DFT results

formula	space group	method	ΔEf [eV atom⁻¹]
hexagonal TiRhPt	P63/mmc	HSE	-0.98